Computed values

Within r²SCAN+rVV10, Rb2Li2HfTe4 (C222) is found to have a formation energy of -1.18 eV per atom.